DFT results

crystal  system  method  remark  activation barrier (from the adsorbed state) [eV]  transition-state energy (relative to the separated reactants) [eV]
amorphous SiO₂ with a methylated surface, used as a model of SiOCH, having 2.8 Si-CH₃ and 1.4 OH per square nanometer  reaction O-H* + SiMe2(tBu)(NMe2) → O-SiMe2(tBu)* + HNMe2 (SiMe2(tBu)(NMe2) = (tert-butyl)(dimethylamino)dimethylsilane), in-plane cell area 1.45 nm²  optB88-vdW//r2SCAN+rVV10  r2SCAN+rVV10 missed its lab check on barriers; one patch of a glass that a learned potential made; the slab may have a lower form  0.54  -0.52